Calculated properties

Crystal  Theory  Remark  Ea relative to separately adsorbed reactants [eV]
*CH3 + *O → *CH2 + *OH on Mo(321)  optB88-vdW//rev-vdW-DF2  the same calculation in rev-vdW-DF2 missed its lab check  1.46
reaction N(CH3)2* + N2H4* → HN(CH3)2* + NH2NH* on N-terminated ε-TaN(10-11)  rev-vdW-DF2  this method missed its lab check  0.34